Ti2VAu (P4/mmm), Ni substituting for Au, 1 in 8 by DFT-HSE06 → DOS near EF (about ±0.4 eV) 0.803 states/eV per atom
NbVS5 (P21/m) by r²SCAN+D3(BJ) → DOS near EF (about ±0.4 eV) 0.377 states/eV per atom
orthorhombic AlSr (Cmcm) by DFT-PBEsol → DOS near EF (about ±0.4 eV) 0.748 states/eV per atom
Mg2Sc6C (Fm-3m), neutral Mg vacancy, 36-atom cell by DFT-HSE06 (remark: doubtful: the average over energy may be far from the value at the Fermi level itself, and can even change the other way) → DOS near EF (about ±0.4 eV) 0.743 states/eV per atom